First-principles data

cubic perovskite EuHfO3
functional: r²SCAN+U, with Eu²⁺ and U = 5 eV
bottom of the unoccupied 4f states (r2SCAN+U): 12.2 eV
position of the highest occupied 4f level (r2SCAN+U): 1.3 eV

LaRe4Al8 in I4/mmm
functional: DFT (r2SCAN)
formation energy per atom: -0.4 eV per atom

Na7Fe6O13 in R-3
functional: r²SCAN+U
theoretical energy band gap: 0.6 eV

O6PbPdPt in R3, No. 146
functional: r²SCAN+rVV10
mass density: 9.23 g cm⁻³
E_coh per atom: 4.09 eV per atom

K3TiCl2F4 in P4/mmm
functional: r²SCAN+U
largest local moment: 0.70 μB
μ_0M_s: 0.00 T
energy gain of the FM state over the most stable alternative spin configuration: -31 meV per magnetic atom

Ni2P2Y in I4/mmm, No. 139
functional: DFT (r2SCAN)
energy released upon reaction with solid Mg: 1.00 eV per atom

AlBCaO4 in Pnma, No. 62
functional: DFT (r2SCAN)
theoretical energy band gap: 5.7 eV

Ag2InLu2 in P4/mbm, No. 127
functional: DFT (PBE)
formation energy per atom: -0.3 eV per atom

Mn2N3P in Imm2, No. 44
functional: r²SCAN+rVV10
cell volume per atom: 11 A^3/atom

hexagonal Rb3Sb in P63/mmc
functional: hybrid DFT (HSE06)
cell volume per atom: 50 A^3/atom

B2OsW2 in P4/mbm, No. 127
functional: DFT (r2SCAN)
cell volume per atom: 11 A^3/atom

LuY2Pd3Bi3 in I-4m2
functional: r²SCAN+rVV10
cell volume per atom: 24 A^3/atom

CsO2Ti in I-42d, No. 122
functional: r²SCAN+U
mass density: 4.63 g cm⁻³

Cl3KV in P-1, No. 2
functional: r²SCAN+rVV10
largest local moment: 2.37 μB
μ_0M_s: 0.00 T
energy gain of the FM state over the most stable alternative spin configuration: -150 meV per magnetic atom

RbLi4F5 in P4/nmm
functional: r²SCAN0
cell volume per atom: 10 A^3/atom

Al3Ga2GeTi2 in P4mm, No. 99
functional: DFT (r2SCAN)
net magnetization: 0.0 μB/atom